Simulation summary

Compound & Space group & System & Method & Remark & Result \\
\hline
SrPt2SnAs & P21/m & (010) surface, 8.9 Å film & LDA & - & average DOS within approximately ±0.2 eV of the Fermi level 0.519 states/eV per atom \\
FePt$_{2}$Zn (110) & No. 123 & 9.8 Å thin film & HSE06 & - & average DOS within approximately ±0.2 eV of the Fermi level 0.294 states/eV per atom; electron spin polarization in an energy window around E$_{F}$ -31.79 %; highest spin magnetic moment among all atomic sites 3.705 μ_B \\
SrCa$_{2}$Pd$_{2}$ (100) & No. 127 & 3.9 Å thin film & HSE06 & doubtful & average DOS within approximately ±0.2 eV of the Fermi level 0.291 states/eV per atom \\
YFeB (101) & No. 129 & 12.7 Å thin film & PBEsol & - & average DOS within approximately ±0.2 eV of the Fermi level 1.014 states/eV per atom; electron spin polarization in an energy window around E$_{F}$ -15.04 %; highest spin magnetic moment among all atomic sites 0.791 μ_B \\
HfNb$_{2}$Si$_{2}$ & No. 127 & - & WC & - & average DOS within approximately ±0.2 eV of the Fermi level 0.226 states/eV per atom \\
Nb$_{3}$V (110) & No. 225 & 4.5 Å thin film & HLE17 & - & average DOS within approximately ±0.2 eV of the Fermi level 1.591 states/eV per atom \\
DyNiIn$_{2}$ (001) & No. 63 & 3.7 Å thin film & HSE06 & - & average DOS within approximately ±0.2 eV of the Fermi level 0.768 states/eV per atom; electron spin polarization in an energy window around E$_{F}$ 16.12 %; highest spin magnetic moment among all atomic sites 5.069 μ_B \\
HfZr$_{4}$C$_{4}$N (110) & No. 139 & 7.0 Å thin film & r2SCAN & - & average DOS within approximately ±0.2 eV of the Fermi level 0.193 states/eV per atom \\
TaIr & Pmma & (100) surface, 13.7 Å film & HSE06 & - & average DOS within approximately ±0.2 eV of the Fermi level 0.441 states/eV per atom \\
ZrWSi (100) & No. 62 & 10.4 Å thin film & HSE06 & - & average DOS within approximately ±0.2 eV of the Fermi level 0.354 states/eV per atom \\
Y2CoZn & Fm-3m & (110) surface, 4.8 Å film & r2SCAN+rVV10 & - & average DOS within approximately ±0.2 eV of the Fermi level 0.912 states/eV per atom \\
CaIrSn & - & slab cut parallel to the (100) plane, approximately 11 Å thick, indexed in the unit cell of the ordered structure & rMS-RPBEl & - & average DOS within approximately ±0.2 eV of the Fermi level 0.560 states/eV per atom \\